DFT results

the P-4m2 Si3Ge(112) [diamond structure (110)]/Pbca HfO2(010) interface was studied in r2SCAN+rVV10 with HSE06 band edges, where its E_v(Si3Ge) - E_v(HfO2) equals 5.01 eV and its E_c(Si3Ge) - E_c(HfO2) equals -0.17 eV. Within r2SCAN+rVV10 with HSE06 band edges, the P3_121 GeO2(10-10)/R-3c InF3(01-12) interface is found to have an E_v(GeO2) - E_v(InF3) of 1.61 eV and an E_c(GeO2) - E_c(InF3) of 0.61 eV. the I4/mmm SnF4(001)/I4/mmm BaO2(001) interface was studied in r2SCAN+rVV10 with HSE06 band edges, where its E_v(SnF4) - E_v(BaO2) equals -4.05 eV and its E_c(SnF4) - E_c(BaO2) equals -2.37 eV. the P-3m1 Ge2Sb2Te5(0001)/Fm-3m Cs2GeF6(111) interface was studied in r2SCAN+rVV10 with HSE06 band edges, where its E_v(Ge2Sb2Te5) - E_v(Cs2GeF6) equals 5.36 eV and its E_c(Ge2Sb2Te5) - E_c(Cs2GeF6) equals -3.10 eV. Within r2SCAN+rVV10 with HSE06 band edges, P-3m1 SnS2(0001) on P63/mmc MoTe2(0001) is found to have an E_v(SnS2) - E_v(MoTe2) of -1.78 eV and an E_c(SnS2) - E_c(MoTe2) of -0.70 eV. the F-43m ZnS(110)/R-3c Ga2O3(01-12) interface was studied in r2SCAN+rVV10 with HSE06 band edges, where its E_v(ZnS) - E_v(Ga2O3) equals 1.97 eV and its E_c(ZnS) - E_c(Ga2O3) equals 0.74 eV. I4/mmm Ba2ZrS4(001) on P-31m InSiTe3(0001) was studied in r2SCAN+rVV10 with HSE06 band edges, where its E_v(Ba2ZrS4) - E_v(InSiTe3) equals 0.02 eV and its E_c(Ba2ZrS4) - E_c(InSiTe3) equals 0.51 eV. Within r2SCAN+rVV10 with HSE06 band edges, P63mc CdS(11-20) on P2/c GdTaO4(11-1) (remark: 4f levels left out) is found to have an E_v(CdS) - E_v(GdTaO4) of 1.85 eV and an E_c(CdS) - E_c(GdTaO4) of -1.56 eV. Within r2SCAN+rVV10 with HSE06 band edges, the Fm-3m PbTe(100)/P4_2/mmc PtS(101) interface is found to have an E_v(PbTe) - E_v(PtS) of 0.47 eV. the R-3m Sr3P2O8(0001)/C2/c CaAl4O7(100) interface was studied in r2SCAN+rVV10 with HSE06 band edges, where its E_v(Sr3P2O8) - E_v(CaAl4O7) equals 0.44 eV and its E_c(Sr3P2O8) - E_c(CaAl4O7) equals 2.10 eV. I-42m Cu2ZnSiTe4(001) on I41/amd Mg2NF(001) was studied in r2SCAN+rVV10 with HSE06 band edges, where its E_v(Cu2ZnSiTe4) - E_v(Mg2NF) equals 1.33 eV and its E_c(Cu2ZnSiTe4) - E_c(Mg2NF) equals -1.46 eV. Within r2SCAN+rVV10 with HSE06 band edges, the I-42d ZnSnP2(110)/F-43m ZnSe(110) interface (remark: not checked against measurements) is found to have an E_v(ZnSnP2) - E_v(ZnSe) of 0.54 eV and an E_c(ZnSnP2) - E_c(ZnSe) of -0.09 eV. Within r2SCAN+rVV10 with HSE06 band edges, the F-43m AgI(110)/Pmn2_1 AgCd2GaS4(100) interface is found to have an E_v(AgI) - E_v(AgCd2GaS4) of 0.73 eV and an E_c(AgI) - E_c(AgCd2GaS4) of 0.78 eV. P-4m2 InGaAs2(001) [zincblende (100)] on F-43m CuI(100), fit 2 was studied in r2SCAN+rVV10 (remark: not checked against measurements), where its E_v(InGaAs2) - E_v(CuI) equals -0.69 eV and its E_c(InGaAs2) - E_c(CuI) equals -1.99 eV. Within r2SCAN+rVV10 with HSE06 band edges, the Imma Zn2SnO4(001) [spinel (100)]/I4/mmm BaO2(001) interface is found to have an E_v(Zn2SnO4) - E_v(BaO2) of -0.45 eV and an E_c(Zn2SnO4) - E_c(BaO2) of -1.49 eV. Cc BiScO3(010) on F-43m InP(110) was studied in r2SCAN+rVV10 with HSE06 band edges, where its E_v(BiScO3) - E_v(InP) equals -2.11 eV and its E_c(BiScO3) - E_c(InP) equals 0.09 eV. Within r2SCAN+rVV10 with HSE06 band edges, the F-43m AlSb(110)/P4_2/mnm SnO2(110) interface is found to have an E_v(AlSb) - E_v(SnO2) of 2.42 eV and an E_c(AlSb) - E_c(SnO2) of 1.12 eV. the Pnma ThSe2(001)/Cmc2_1 Cs2S3(110) interface was studied in r2SCAN+rVV10 with HSE06 band edges, where its E_v(ThSe2) - E_v(Cs2S3) equals 0.15 eV and its E_c(ThSe2) - E_c(Cs2S3) equals -1.21 eV. Within r2SCAN+rVV10 with HSE06 band edges, C2/c Li3TaO4(001) on P4/nmm TmOI(001) (remark: 4f levels left out) is found to have an E_v(Li3TaO4) - E_v(TmOI) of -0.85 eV and an E_c(Li3TaO4) - E_c(TmOI) of 1.29 eV. the Pnnm In4Se3(010)/Pm-3m Mg3NF3(100) interface was studied in r2SCAN+rVV10 with HSE06 band edges, where its E_v(In4Se3) - E_v(Mg3NF3) equals 2.21 eV and its E_c(In4Se3) - E_c(Mg3NF3) equals -2.65 eV. Within r2SCAN+rVV10 with HSE06 band edges, F-43m AlP(110) on Fd-3m Si(110) is found to have an E_v(AlP) - E_v(Si) of -1.14 eV. Measurements on the interface of AlP with Si find a valence band offset of 1.35 eV (Si's edge is the higher). I-42m Cu2ZnGeS4(110) on P63/mmc LiO(11-20) was studied in r2SCAN+rVV10 with HSE06 band edges, where its E_v(Cu2ZnGeS4) - E_v(LiO) equals 0.78 eV and its E_c(Cu2ZnGeS4) - E_c(LiO) equals -1.92 eV. P-4m2 InGaP2(001) [zincblende (100)] on I-42d ZnSiAs2(100), fit 4 was studied in r2SCAN+rVV10 with dielectric-dependent hybrid r2SCAN band edges (remark: not checked against measurements), where its E_v(InGaP2) - E_v(ZnSiAs2) equals -0.27 eV and its E_c(InGaP2) - E_c(ZnSiAs2) equals -0.15 eV. the Pnma GeSe(100)/I-42d AgInSe2(110) interface was studied in r2SCAN+rVV10 with HSE06 band edges, where its E_v(GeSe) - E_v(AgInSe2) equals 0.51 eV and its E_c(GeSe) - E_c(AgInSe2) equals 0.96 eV.